Calculated properties

| Formula | Symmetry | Method | Result |
|---|---|---|---|
| Sc2VAlN | P4/mmm | MACE-MPA-0 (machine-learned potential) | volume 15.5 Å³/atom |
| cubic VMg3Se4 | No. 215 | vdW-DF-cx | formation energy -0.80 eV/atom |